Calculated properties

formula & space group & case & method & result & experiment \\
\hline
Sc2BiSbTe6 & #8 & 2D sheet, 2 layers & r2SCAN+D3(BJ) & energy of cleavage 0.31 J m⁻² & - \\
S & #15 & - & SevenNet-0+D3(BJ) (machine-learned potential) & arithmetic mean of the Voigt and Reuss shear moduli 3.52 GPa; VRH-averaged elastic modulus E 9.57 GPa; Poisson's ratio (Voigt–Reuss–Hill average) 0.361 & S (Fddd): Young's modulus = 19.4 GPa; S (amorphous, glassy): shear modulus = 2.1 GPa (273 K), Poisson's ratio = 0.379 (273 K) \\